At the HSE06 on r²SCAN+rVV10 geometries level, the tetragonal (P42/nmc) phase of ZrO₂ doped with Sr on 6.25% of cation sites, with 3.12% of the O sites vacant for charge compensation (Zr₃₀Sr₂O₆₂ SQS supercell, one configuration, matched to the polar phase's (111) plane at +2% biaxial strain, own lowest-energy orientation) (remark: the same calculation in r2SCAN+rVV10 missed its lab check) shows an E − E(monoclinic film) of -19.8 meV per formula unit.
At the HSE06 on r²SCAN+rVV10 geometries level, antipolar orthorhombic (Pbca) ZrO2 with La on 6.25% of the cation sites and compensating vacancies on 1.56% of the O sites (clamped to the polar phase's (111) plane at +3% biaxial strain, in its own lowest orientation, one quasi-random Zr30La2O63 cell) (remark: not checked against measurements) shows an E − E(monoclinic film) of 33.9 meV per formula unit.